{"formula": "CsO(011)/CuInS2(110) interface", "xc": "r2SCAN+rVV10", "interfacial work of separation [J/m^2]": 0.376, "shortest nearest-neighbor distance across the interface [Å]": 3.46, "interface dipole [eV]": -3.01}
{"formula": "YScO3(001) on a Si(100) substrate, fit 3", "xc": "r2SCAN+rVV10 with HSE06 band edges", "valence band offset Ev(YScO3) − Ev(Si) [eV]": -3.72, "conduction band offset Ec(YScO3) − Ec(Si) [eV]": 1.46}
{"formula": "Ta(110) on ZrO2(110) (polar orthorhombic hafnia type)", "xc": "r2SCAN+rVV10", "vertical distance across the interface [Å]": 1.43}
{"formula": "Mo2N(001)/HgCdTe2(001) [zincblende (100)] interface", "xc": "r2SCAN+rVV10", "remark": "this method failed a lab check: work of separation", "interfacial work of separation [J/m^2]": 1.53}
{"formula": "Ima2 Ba2In2O5(100) on Fm-3m MgO(100)", "xc": "r2SCAN+rVV10 with HSE06 band edges", "valence band offset Ev(Ba2In2O5) − Ev(MgO) [eV]": 2.49, "conduction band offset Ec(Ba2In2O5) − Ec(MgO) [eV]": -2.03}
{"formula": "Zr3AlN(001)/Zn2SnO4(010) [spinel (110)] interface", "xc": "r2SCAN+rVV10 with HSE06 band edges", "remark": "this method failed a lab check: a barrier's change between two metals on one substrate", "n-type Schottky barrier height [eV]": -0.115, "p-type Schottky barrier height [eV]": 2.93}
{"formula": "Si(111)/CaTe(100) interface", "xc": "r2SCAN+rVV10", "interfacial work of separation [J/m^2]": 1.02, "shortest nearest-neighbor distance across the interface [Å]": 2.70, "interface dipole [eV]": 1.78}
{"formula": "Mg(0001)/RbLuO2(0001) interface, fit 3", "xc": "r2SCAN+rVV10", "remark": "this method failed a lab check: work of separation", "interfacial work of separation [J/m^2]": 0.260}
{"formula": "Ta2C(01-11)/K3As(10-10) interface, fit 2", "xc": "r2SCAN+rVV10", "remark": "this method failed a lab check: work of separation", "interfacial work of separation [J/m^2]": 1.20}
{"formula": "Pm-3m FeCo(110) on P4/nmm SrTiN2(001)", "xc": "r2SCAN+rVV10", "shortest nearest-neighbor distance across the interface [Å]": 1.97, "interface dipole [eV]": 3.26}
{"formula": "LaZn(110)/cubic CdS(110) interface", "xc": "r2SCAN+rVV10 with HSE06 band edges", "remark": "this method failed a lab check: a barrier's change between two metals on one substrate", "n-type Schottky barrier height [eV]": -0.109, "p-type Schottky barrier height [eV]": 2.22}
{"formula": "PdHg(110)/tetragonal PbTiO3(100) interface", "xc": "r2SCAN+rVV10", "shortest nearest-neighbor distance across the interface [Å]": 2.28, "interface dipole [eV]": 0.935}
{"formula": "ilmenite-type CuVO3", "sg": "R-3, #148", "xc": "DFT-r2SCAN", "net magnetic moment μ [μ_B/atom]": 0.00}
{"formula": "LaNbO4(110) on a Si(111) substrate, fit 2", "xc": "r2SCAN+rVV10 with HSE06 band edges", "valence band offset Ev(LaNbO4) − Ev(Si) [eV]": -2.22, "conduction band offset Ec(LaNbO4) − Ec(Si) [eV]": 1.92}
{"formula": "1L-antimonene/NbS2 interface", "xc": "r2SCAN+rVV10 with HSE06 band edges", "remark": "this method failed a lab check: a barrier's change between two contacts, against spectra", "n-type Schottky barrier height [eV]": 1.47, "p-type Schottky barrier height [eV]": 0.00339}
{"formula": "GdGaO3(001) on a Si(110) substrate", "xc": "r2SCAN+rVV10 with HSE06 band edges", "remark": "4f levels left out", "valence band offset Ev(GdGaO3) − Ev(Si) [eV]": -3.86, "conduction band offset Ec(GdGaO3) − Ec(Si) [eV]": 0.847}
{"formula": "C2/c Bi2Se3O10(100) on R-3m NaInSe2(01-12)", "xc": "r2SCAN+rVV10 with HSE06 band edges", "valence band offset Ev(Bi2Se3O10) − Ev(NaInSe2) [eV]": -2.25, "conduction band offset Ec(Bi2Se3O10) − Ec(NaInSe2) [eV]": 0.658}
{"formula": "GdVO4(100) on a Mg3Nb6O11(10-10) substrate", "xc": "r2SCAN+rVV10 with HSE06 band edges", "remark": "4f levels left out", "valence band offset Ev(GdVO4) − Ev(Mg3Nb6O11) [eV]": -3.69, "conduction band offset Ec(GdVO4) − Ec(Mg3Nb6O11) [eV]": -0.412}
{"formula": "InP(110) on a NaYS2(10-14) substrate", "xc": "r2SCAN+rVV10 with HSE06 band edges", "valence band offset Ev(InP) − Ev(NaYS2) [eV]": 1.17, "conduction band offset Ec(InP) − Ec(NaYS2) [eV]": -0.632}
{"formula": "P-4m2 Si3Ge(110) [diamond structure (100)] on P43212 SiO2(001)", "xc": "r2SCAN+rVV10", "shortest nearest-neighbor distance across the interface [Å]": 1.66}
{"formula": "Yb on top of AlSb(110)", "xc": "DFT-r2SCAN", "γ_int [J/m^2]": -2.69}
{"formula": "Pm-3m RbHgF3(100) on Fd-3m Ge(100)", "xc": "r2SCAN+rVV10", "interfacial work of separation [J/m^2]": 2.07, "shortest nearest-neighbor distance across the interface [Å]": 1.76, "interface dipole [eV]": -0.0887}
{"formula": "Lu(0001)/La2SiO5(10-1) interface", "xc": "r2SCAN+rVV10", "shortest nearest-neighbor distance across the interface [Å]": 2.14, "interface dipole [eV]": 1.60}
{"formula": "Im-3m Li(110) on F-43m NiMnSb(110)", "xc": "r2SCAN+rVV10", "interfacial work of separation [J/m^2]": 1.86, "shortest nearest-neighbor distance across the interface [Å]": 2.48, "contact potential difference (CPD) [eV]": -1.14}